First-principles data

[r2SCAN+U] Ba1 F4 O1 V1 in Fdd2: vanadium site moment = 0.73 μB, oxygen site moment = -0.11 μB
[DFT (r2SCAN)] LaCo4Al in Cmmm: Al 3p electron count per atom (filled states) = 2.5, band center ε_3p − EF of occupied Al states = -3.01 eV
[r2SCAN+rVV10] LaMgInBi3 in P21/m: bare Drude plasma energy = 3.32 eV, minimum Drude plasma frequency over polarization directions = 1.34 eV, lowest plasmon energy = 11.28 eV, solar absorptance of an opaque sample = 46 %, visible light transmission (VLT) through a 10 nm film = 18 %, spectral width of the hyperbolic regime = 0.63 eV
[DFT (r2SCAN)] Mg5MnAu6 in Immm: Mn 3d electron count per atom (filled states) = 5.5, band center ε_3d − EF of occupied Mn states = -3.60 eV, Au 5d electron count per atom (filled states) = 9.8, band center ε_5d − EF of occupied Au states = -5.09 eV
[r2SCAN+rVV10] Pt1 Sb2 Sr6 in P-62m: shortest Sr–Pt bond length = 3.19 Å, shortest Sr–Sb bond length = 3.36 Å
[DFT (r2SCAN)] Hf1 Mo4 Ta1 in Cmmm: modulus of elasticity in shear = 106 GPa, Young modulus = 274 GPa, ν = 0.29, calculated density = 12.3 g cm⁻³, bulk modulus = 223 GPa, universal elastic anisotropy index = 0.22
[DFT (r2SCAN)] KHgZnF6 in P-31c: ⟨V_Bader⟩(K) = 21.0 Å^3, ⟨V_Bader⟩(Hg) = 17.2 Å^3, ⟨V_Bader⟩(Zn) = 8.2 Å^3, ⟨V_Bader⟩(F) = 16.7 Å^3
[DFT (r2SCAN)] Ca2 O12 Si4 Zr1 in P2_1/m: density-of-states mass of conduction electrons = 1.9 m₀, effective density of states in the conduction band at 300 K = 6.7e+19 cm^-3, splitting between the lowest and second-lowest conduction bands = 0.02 eV, hole effective mass = 4.7 m₀, valence-band density-of-states effective mass = 5.5 m₀, valence-band effective DOS at 300 K = 3.3e+20 cm^-3
[DFT (r2SCAN)] Al1 Cr1 Ti1 in Amm2: ΔHf = -0.16 eV per atom
[r2SCAN+U] Ba1 Cr3 F12 Rb2 in R-3m: spontaneous magnetization = 0.40 T, spin polarization at the Fermi level = 100 %
[r2SCAN+rVV10] S1 Sn6 Te5 in C2/m: Vzz at the S nucleus = 0.47 ×10²¹ V/m², asymmetry parameter η of the S EFG tensor = 0.03, modulus of the sulfur nuclear quadrupole coupling e²Qq/h = 0.782 MHz, maximum sulfur nuclear quadrupole resonance (NQR) frequency = 0.391 MHz
[DFT (r2SCAN)] Ag1 Sn8 Sr4 in Pmm2: resistivity × MFP, worst axis = 78.9 ×10⁻¹⁶ Ω m²
[DFT (r2SCAN)] Ca1 Ge2 Y2 in P4/mbm: resistivity × MFP, worst axis = 43.9 ×10⁻¹⁶ Ω m²
[hybrid DFT (HSE06)] Mg2CdPuO6 in R3: calculated bandgap energy = 2.58 eV
[DFT (r2SCAN)] ordered BaGe0.5Si1.5 in Fmmm: Si 3p electron count per atom (filled states) = 3.2, band center ε_3p − EF of occupied Si states = -3.40 eV
[DFT (r2SCAN)] Ba3 O9 Ru2 Ta1 in P6_3/mmc: Ba 5d projected DOS at the Fermi level (states/eV per Ba atom) = 0.040, Ru 4d projected DOS at the Fermi level (states/eV per Ru atom) = 1.06, Ta 5d projected DOS at the Fermi level (states/eV per Ta atom) = 0.040, O 2p projected DOS at the Fermi level (states/eV per O atom) = 0.13